Computed values

transition-state theory on optB88-vdW//r²SCAN+rVV10 predicts that the reaction Mo(cht)(CO)3 → Mo(cht)(CO)2* + CO* (Mo(cht)(CO)3 = tricarbonyl(cycloheptatriene)molybdenum) at a full inhibitor layer of ethanol (bound by EtOH → C2H5O* + ½ H2; 6.7 per nm²) on pristine W(110) (1.48 nm² cell, gas at 10 Pa) (remark: not checked against measurements; a higher saddle may lie on the way; a spectator ligand has slipped on or left its metal; from a constrained structure, not a true saddle; other bonds change too; the inhibitors move aside, over an unknown barrier; the top is only an upper limit; the top may be a constrained point on the way into the layer; with estimated vibrations) has a log10 of the net rate per site in s⁻¹, ignoring competing reactions (150 °C) of -32.1, a log10 of the net rate per site in s⁻¹, ignoring competing reactions (250 °C) of -26.9 and a log10 of the net rate per site in s⁻¹, ignoring competing reactions (350 °C) of -23.3.
transition-state theory on ωB97M-V//r²SCAN+rVV10 gives the reaction [C6H6N]* + LaCp3 → C5H5* + [C6H6N]La(C5H5)2 (LaCp3 = tris(cyclopentadienyl)lanthanum) at a full inhibitor layer of aniline (bound by aniline + OH* → C6H6N* + H2O; 4.2 per nm²) on amorphous HfO₂ with 6.7 OH per 100 Å² of surface (1.19 nm² cell, gas at 10 Pa) (remark: not checked against measurements; from a constrained structure, not a true saddle; one patch of a glass that a learned potential made; the constraint may raise the top; with estimated vibrations) a log10 of the net rate per site in s⁻¹, ignoring competing reactions (150 °C) of -19.1, a log10 of the net rate per site in s⁻¹, ignoring competing reactions (250 °C) of -15.1 and a log10 of the net rate per site in s⁻¹, ignoring competing reactions (350 °C) of -12.5.